DFT results

RbAgIn2Br8 (space group P-1) by PBE (remark: doubtful) => hole mass (harmonic mean over directions) 1.878 m_e
VCr2AlO6 (space group R3) by PBE+U (remark: not the ground state) => largest spin moment on one atom 3.033 μB